Calculations on Hf3W3BiSb in R3, rhombohedral with AM05 (remark: doubtful: it includes the strain energy of another functional's geometry) yield a ΔE_mix vs. R32 Hf3W3Sb2 and R32 Hf3W3Bi2 of 5.207 meV atom⁻¹.